Simulation summary

When ordered Ge₀.₂₅Si₀.₇₅ in #31 is calculated with PBEsol, the unit cell dimension a is 3.890 Å, the unit-cell edge length b is 7.774 Å and the length of lattice vector c is 5.494 Å.